DFT results

Compound	Space group	Functional	min. optical phonon freq. at Γ (imag. as negative) [cm-1]	300 K lattice-scattering resistivity in the basal plane [μΩ-cm]	Phonon contribution to the c-axis resistivity at 300 K [μΩ-cm]	Electron-phonon coupling strength λ	Electron mean free path at 300 K [nm]
tetragonal CuHfPd	No. 107	DFT-PBEsol	140.7	17.58	19.67	0.295	9.750